First-principles data

Within harmonic transition-state theory on rev-vdW-DF2, the step NH3* + I* → NH2* + HI* on tetragonal MoSi2(110) terminated by Mo/Si (remark: this method missed its lab check on barriers) is found to have a 200 °C forward rate constant per site at unit coverages, log10(k/s⁻¹) of -4.2, a 300 °C forward rate constant per site at unit coverages, log10(k/s⁻¹) of -1.4, a 400 °C forward rate constant per site at unit coverages, log10(k/s⁻¹) of 0.6 and a log10 of the backward rate constant in site⁻¹ s⁻¹ at 300 °C and unit coverages of 9.2.

An O atom (bonded to 4 In; 3.67 Å from the defect) at interstitial H (charge +1; as a hydroxyl; nearest metals Ga at 2.4 Å, In at 2.6 Å, Ga at 2.6 Å, In at 2.9 Å and In at 2.9 Å) in amorphous In-Ga-Zn oxide (In:Ga:Zn = 3:1:1) was studied in r2SCAN meta-GGA (remark: such values missed their lab check; a learned potential made the glass), where its ¹⁷O quadrupolar coupling constant C_Q equals 2.11 MHz and its EFG asymmetry parameter η equals 0.75.

Within r²SCAN + T-matrix and Boltzmann transport, Ir on Si's site in zinc-blende GeSi in F-43m (ordered model, charge +1, no free-carrier scattering, 1e20 defects/cm³) (remark: this method missed its lab check on dopants that give free carriers; the real, disordered material conducts heat much less well) is found to have a mean defect scattering rate of 0.5 THz phonons of 0.061 ns⁻¹, a mean defect scattering rate of 1 THz phonons of 1.3 ns⁻¹, a mean defect scattering rate of 1.5 THz phonons of 16 ns⁻¹, a mean defect scattering rate of 2 THz phonons of 240 ns⁻¹, a mean defect scattering rate of 3 THz phonons of 60 ns⁻¹ and a mean defect scattering rate of 4 THz phonons of 58 ns⁻¹.

gaseous TiCl4(py)⁺ (doublet, cation of: tetrachloro(pyridine)titanium) was studied in ωB97X-D3(BJ), where its q_Hirshfeld(Ti) equals 0.44 e, its lowest net atomic charge on Cl from Hirshfeld population analysis equals -0.02 e, its highest Hirshfeld charge on any Cl atom equals 0.08 e, its q_Hirshfeld(C5H5N) equals 0.47 e, its Hirshfeld atomic spin population of titanium equals 0.01 and its lowest integrated spin density on a single Cl atom (Hirshfeld partitioning) equals 0.00.

a free-standing (001) film of 6 cation layers cut from tetragonal (P42/nmc) HfO2 (indexed on a 3.6 × 3.6 × 5.2 Å cell, with 4 H2O taken up on each face per 25 Å² cell) was studied in PBEsol on r²SCAN+rVV10 geometries (remark: the same calculation in r2SCAN+rVV10 missed its lab check; the bare film is only metastable; it may have no barrier to the lower form; only metastable), where its adsorption energy per H2O relative to the bare film (negative if favorable) equals -0.967 eV.

An ordered monolayer of the alcohol C8H18O (R-OH → RO* + H*, R = octyl, H* on a surface anion) on bare (100)-oriented MgO surface (areal density 3.25 nm⁻², 2-molecule supercell) was studied in optB88-vdW on rev-vdW-DF2 geometries (remark: this kind of calculation missed its lab check; such changes were mostly too negative; protons moved, so the layer isn't quite the equation's product), where its WF shift vs. uncoated substrate (flat-band vacuum-level step) equals -0.11 eV.

the reaction Ru(tmm)(CO)3(g) + 11 H2O(g) → Ru(s) + 7 CO2(g) + 14 H2(g) (tmm: trimethylenemethane) was studied in RPBE//rev-vdW-DF2 (remark: this method missed its lab check, putting depositions too far uphill), where its electronic energy change of the reaction, ΔE equals 3.33 eV, its reaction Gibbs energy at 200 °C with all gaseous species at partial pressures of 1 bar equals -3.52 eV, its reaction Gibbs energy at 300 °C with all gaseous species at partial pressures of 1 bar equals -4.44 eV and its reaction Gibbs energy at 400 °C with all gaseous species at partial pressures of 1 bar equals -5.40 eV.

An Al atom (in C3H11AlN; bonded to 2 H and N, and to 3 Mo of the surface) of reacted AlH3(NMe3) (split into C3H11AlN (on Mo) and H (on Mo)) on bare Mo(110) (coverage 0.89 per nm²) was studied in r²SCAN+rVV10 (remark: other products may be lower), where its shortest Al-H bond distance equals 1.80 Å, its d_max(Al–H) equals 1.81 Å, its aluminum–nitrogen bond length equals 1.99 Å, its distance from Al to the nearest surface Mo atom equals 2.55 Å, its max. Al-Mo bond length (adsorbate-substrate) equals 2.67 Å and its z coordinate relative to the highest non-hydrogen atom of the slab without adsorbate equals 2.0 Å.

Within ωB97M-V/SMD//B3LYP-D4 with no outer waters, the aqueous species Ir(C6H5N3)(OH)(H2O)4²⁺ (octahedral, singlet, ligand bound by 1 ring N, protonated at ring N; ligand, in any protonation state: benzotriazole) is found to have an E(HOMO) of -9.105 eV, a LUMO energy (may be a diffuse state) of 0.025 eV, a solvation energy from a continuum solvent model of -851.5 kJ mol⁻¹ and an electric dipole moment μ (centre-of-mass origin) of 7.84 D.

Within r²SCAN with HSE06 band edges, Hf on Al's site in Ga3AlP4 in P-43m (an ordered alloy) (remark: this method missed its lab check on levels) is found to have a ZPL (h⁺ capture at q = 0) of 1.68 eV, an E_rel (h⁺ capture at q = 0) of 0.07 eV and a free-to-bound emission linewidth at room temperature (hole capture in charge state 0) of 0.15 eV.

Within ωB97M-V/C-PCM//B3LYP-D4, the aqueous cleavage of the Ge-O bond of Ge(GeH3)3-OH (a cluster model of germanium) by water (model with 3 extra explicit waters, reacting associatively in pure water) (remark: this method missed its lab check) is found to have a maximum Gibbs energy rise from the reactants or any minimum to a later transition state at 25 °C of 113.4 kJ mol⁻¹ and a log10 of the reaction rate per bond in 1/s from the Eyring equation for pure water at 25 °C of -7.1.

Within r²SCAN on r²SCAN+rVV10 geometries, one triplet O2 molecule in borosilicate glass (Si30B8O72 model, Si:B = 15:4) (remark: not checked against measurements; the glass is a bond-switching model; the search can miss sites where the gas takes an electron or reacts) is found to have an insertion energy at the most favorable site (from the gas phase, negative when bound, median across 5 cells) of -0.11 eV.

Within RPBE//r²SCAN+rVV10, the etch step (*Ge)SiI3 + H(g) → *Ge• + SiHI3(g) (H• breaking the last Si-Ge back bond, from the Si side) on hydrogen-terminated germanium (111) with one Ge-H bond per top-layer atom (in-plane cell area of 1.25 nm²) (remark: r2SCAN+rVV10 missed its lab check on barriers; a lower path may exist; any barrier to the etchant's arrival is left out; for an etchant aimed at that atom, though a free one may go elsewhere; semilocal DFT tends to lower or remove radicals' barriers) is found to have an E(TS) − E(separated reactants) of -0.85 eV, a backward activation energy E_a,b (adsorbed products as reference) of 0.88 eV and an overall E_a (max. rise from any state to a later one, incl. desorption) of 0.08 eV.

CF4/wz-ZnO(10-10) (clean) (molecular adsorption, coverage 0.75 nm⁻²) was studied in r²SCAN+rVV10, where its slab deformation energy equals 0.00 eV, its energy cost of distorting the adsorbate from its free geometry to its adsorbed geometry equals 0.01 eV, its adsorbate-surface interaction energy E_int at the adsorbed geometry equals -0.35 eV, its dispersion component of the adsorption energy from the nonlocal correlation functional equals -0.18 eV, its change in vibrational zero-point energy (ZPE) due to adsorption equals 0.01 eV and its largest harmonic wavenumber of the adsorbed species equals 1270 cm⁻¹.

Within PBEsol at r²SCAN's lattice, F on O's site next to interstitial H in cubic Y2O3 in Ia-3 (charge 0, C1 symmetry, local vibrational mode: the 2nd highest of 3) is found to have an ω_harm (80-site cell, 1 k-point) of 1082 cm⁻¹.

Within HSE06 hybrid DFT, a substitutional zirconium impurity at the silicon site complexed with a substitutional nitrogen impurity at the oxygen site in α-quartz SiO2 in P3221 (ground-state configuration in each charge state) (remark: the pair may not be bound; the supercell may bias an open shell's anisotropy; not checked against measurements) is found to have a ΔE^f (q = 0, hydrostatic, ΔV/V_0 = -1.5%) of 82 meV, a ΔE^f (q = 0, hydrostatic, ΔV/V_0 = +1.5%) of -78 meV, a strain-induced shift in formation energy under -2% in-plane biaxial strain on (001), charge state q = 0 of 200 meV, a strain-induced shift in formation energy under +2% in-plane biaxial strain on (001), charge state q = 0 of -190 meV, a formation energy at -1% strain under [100] uniaxial stress relative to the unstrained crystal, charge state 0, energetically most favourable orientation of -17 meV and a formation energy at +1% strain under [100] uniaxial stress relative to the unstrained crystal, charge state 0, energetically most favourable orientation of -83 meV.